Simulation summary

monoclinic N<sub>4</sub>ScY<sub>2</sub>Zr (#10) | DFT-r2SCAN | optical absorption per unit volume of a small spherical particle in water between 400 and 700 nm 4.3 μm²/μm³ | optical absorption per unit volume of a small spherical particle in water between 700 and 1350 nm 34 μm²/μm³